{"formula": "MnBe5", "sg": "F-43m", "case": "double counting: fixed, kelvin: 600", "xc": "PBEsol+DMFT at 600 K with a fixed double counting", "magnetic-ion character at the poorer band edge in DMFT, set to 0 if gapless or if a wide band determines the gap [%]": 0.0}
{"formula": "PdCs2Br4Cl2", "sg": "I4/mmm, #139", "xc": "DFT (r2SCAN)", "formation energy from the elements [eV/atom]": -1.28}